Calculated properties

Calculations on D in Pd with 1000 ppm vacancies at 180 °C and −1 GPa with GGA-PBE (remark: positive pressure is hydrostatic tension) yield a migration barrier of 0.229 eV and a trap's binding energy of 0.160 eV.